DFT results

At the r2SCAN level, tetragonal Cu$_2$Al$_3$SbTe$_4$ (space group I-4m2) shows a formation energy of -0.38 eV/atom.
At the PBE level, cubic Ti$_3$As (space group Pm-3n) shows a formation energy of -0.50 eV/atom.
At the r2SCAN+rVV10 level, orthorhombic MnI$_2$·2H$_2$O (space group Pmm2) shows a formation energy of -0.93 eV/atom. As measured, MnI2(H2O)2 (phase not stated) has a formation enthalpy of -201.4 kcal/mol (298 K).
At the r2SCAN level, monoclinic As$_2$TeSe$_2$ (space group Cm) shows a formation energy of -0.06 eV/atom.
According to PBE, orthorhombic Na$_3$AgO$_2$ (space group Ibam) has a formation energy of -1.03 eV/atom.
At the r2SCAN+U level, monoclinic LiCo$_2$(PO$_4$)$_2$ (space group C2) shows a formation energy of -2.08 eV/atom.
According to r2SCAN, LiMg2Tl (space group Fm-3m) has a formation energy of -0.15 eV/atom.
At the r2SCAN+rVV10 level, triclinic MoCl$_3$ (space group P-1) shows a formation energy of -1.26 eV/atom. In the lab, MoCl3 (phase not stated) shows a formation enthalpy of -92.5 kcal/mol (298 K).
At the r2SCAN+rVV10 level, tetragonal NaMn$_2$AgBi$_2$ (space group P4mm) shows a formation energy of -0.10 eV/atom.
At the r2SCAN+rVV10 level, monoclinic BaCu$_2$TiS$_4$ (space group P2) shows a formation energy of -1.35 eV/atom.
According to r2SCAN, Ag6PdCl8 (space group Fm-3m) has a formation energy of -0.63 eV/atom.
At the r2SCAN+rVV10 level, rhombohedral LiCaF$_3$ (space group R3c) shows a formation energy of -3.79 eV/atom.